Computed values

Crystal; Space group; Method; Result
PtGaSnIrS2; #4; HSE06; V/N 18.0 Å3/atom
AgAuS2; #12; optB86b-vdW; formation enthalpy -0.07 eV/atom
K3Na3MgMn12Ga4As12Te4; #164; r2SCAN; "largest atomic magnetic moment 4.06 μ_B; net magnetization 0.00 T; spin polarization ratio at the Fermi energy (absolute value) 0.00 %; min(E_non-FM) − EFM -278.4 meV per magnetic atom"
Mg2CdO3; P-3m1; perturbation theory (r2SCAN); clamped-ion permittivity ε∞ used for AMSET transport calculations 3.8